Computed values

When the (11-20) surface of PtCu2Al2 [P3m1] (8.1 Å film) is calculated with r²SCAN+SOC, the vacuum work function is 4.75 eV.

When Ti3RhPt2 [P4/mmm] is calculated with GGA-PBEsol, the V/N is 14.8 Å³ per atom.

We ran vdW-DF-cx on the (100) surface of BaLaNO [Pca21] (11.1 Å film) and found that its conduction band minimum below the vacuum level is 0.54 eV.

When a neutral V_Nb center (site 2 of 4) in Cr3 N4 Nb4 W1 [P4mm] (48-atom cell) is calculated with rev-vdW-DF2, the density of states within about 0.4 eV of the Fermi energy is 0.419 states/eV per atom.

We ran PET-OMat-S (machine-learned potential) on Ga3 Ir2 Rh1 Zr3 [P-62m] and found that its lowest q = 0 optical phonon frequency ν_opt (minus sign if imaginary) is 104.1 1/cm.

When a neutral V_Cd center (next to 3 S and 1 Se) in Cd3 Mg3 S5 Se1 [Pm] (24-atom cell) is calculated with r²SCAN (remark: doubtful: the moment doesn't fit the electron count, so bands are partly filled on this k-mesh), the total spin magnetic moment of the cell is 1.778 μB and the max. atomic spin moment ms is 0.416 μB.

When Cd2 Po1 S1(110) surface [I-42d] (8.9 Å film) is calculated with optB88-vdW, the ionization energy is 5.32 eV.

We ran r²SCAN+D3(BJ)-ATM on Ir1 O4 Ta1(100) surface [C2/m] (11.9 Å film) and found that its conduction band minimum below the vacuum level is 5.36 eV.

When a Cu_Ni center (site 3 of 3) in Fe4 Mn1 Ni3 Pt2 [P4mm] (16.7% Cu) is calculated with r²SCAN, the cell parameter a is 2.685 Å, the c-axis length is 17.51 Å, the avg. dopant–NN distance (12 neighbors) is 2.586 Å and the change in average atomic volume is 0.356 %.

We ran HSE on Al2 Cu4 Zn3(10-10) surface [P-3m1] (14.3 Å film) and found that its theoretical band gap Eg is 0.00 eV.

When the (100) surface of V7Ru [I4/mmm] (6.3 Å film) is calculated with vdW-DF2 (remark: doubtful: it includes the strain energy of another functional's geometry), the γ_surf is 2.23 J m⁻².

We ran HISS+SOC on the (100) surface of Zr2TiO6 [P42/mnm] (4.8 Å film) and found that its conduction band minimum below the vacuum level is 3.25 eV.

When the (11-20) surface of CdHgSeTe [R3m] (8.9 Å film) is calculated with r²SCAN, the theoretical minimum vertical band gap is 1.162 eV.

We ran HSE on a neutral V_O center in Cu1 F1 H1 O1 [P2_1/c] (32-atom cell) and found that its average outward displacement of the defect's nearest neighbors is 0.178 Å and its maximum host-atom displacement is 0.634 Å.

When a Sn_Ge center in potassium germyl (KGeH3) [Pm] (1 in 6) is calculated with WC (remark: doubtful: it includes the strain energy of another functional's geometry), the substitution energy is 0.36 eV.

We ran r²SCAN on Al4 Cu1 Pd1 Sc2(110) surface [Amm2] (8.8 Å film) and found that its density of states within about 0.2 eV of the Fermi energy is 0.546 states/eV per atom.